Calculated properties

r2SCAN+rVV10 gives Fr₂PdBr₄ (Cmce, #64) a formation enthalpy of -1.3 eV/atom.
DFT-r2SCAN gives UIrPtSi₂ (P4/nmm, #129) a formation enthalpy of -0.9 eV/atom.
DFT-r2SCAN predicts that LaRh₂Ga₃ (P6/mmm, #191) has a formation enthalpy of -0.8 eV/atom.
DFT-PBEsol gives CrRu2O6 (P42/mnm) a formation enthalpy of -1.4 eV/atom.
r2SCAN+rVV10 gives SrCrF₄ (I4/mcm, #140) a formation enthalpy of -3.5 eV/atom.
DFT-r2SCAN gives Pt₃Tl (Pm3̄m, #221) a formation enthalpy of -0.1 eV/atom.
DFT-r2SCAN gives CsIrSe₂ (P3̄m1, #164) a formation enthalpy of -0.7 eV/atom.
r2SCAN+U gives Ni₃Mo₂O₈(SeO₃) (P1̄, #2) a formation enthalpy of -1.6 eV/atom.
DFT-r2SCAN predicts that RePd₇ (Fm3̄m, #225) has a formation enthalpy of 0.1 eV/atom.
r2SCAN+rVV10 predicts that MnReO₂Cl₄ (I4/m, #87) has a formation enthalpy of -1.4 eV/atom.
DFT-r2SCAN predicts that V5Al2B4 (Immm) has a formation enthalpy of -0.7 eV/atom.
DFT-r2SCAN gives K₂AgF₄ (I4/mmm, #139) a formation enthalpy of -2.1 eV/atom.
DFT-r2SCAN predicts that Li₄CrN₃ (Cmce, #64) has a formation enthalpy of -0.8 eV/atom.
r2SCAN+U gives CrVSiO₅ (C2/c, #15) a formation enthalpy of -2.7 eV/atom.
DFT-HSE06 gives LiCu₃HfS₄ (P4̄3m, #215) a formation enthalpy of -1.0 eV/atom.
DFT-r2SCAN predicts that CaRh3B2 (P6/mmm) has a formation enthalpy of -0.7 eV/atom.
DFT-r2SCAN predicts that ScMg3 (Fm-3m) has a formation enthalpy of 0.0 eV/atom.
DFT-r2SCAN gives Hf₂RhCu (Fm3̄m, #225) a formation enthalpy of -0.5 eV/atom.
HSEsol gives KAgCl₃ (I4/m, #87) a formation enthalpy of -1.1 eV/atom.
rev-vdW-DF2 gives CsMgI₃ (I4/mcm, #140) a formation enthalpy of -1.3 eV/atom.
DFT-PBE predicts that HfTi₂Mo₂ (I4/mmm, #139) has a formation enthalpy of 0.0 eV/atom.
DFT-PBE gives AcIr₂Be₂ (Fddd, #70) a formation enthalpy of -0.6 eV/atom.
DFT-r2SCAN gives K₃AlAs₂O₆ (P3̄m1, #164) a formation enthalpy of -2.0 eV/atom.
r2SCAN+U predicts that CuCrO(PO₄) (C2/c, #15) has a formation enthalpy of -2.1 eV/atom.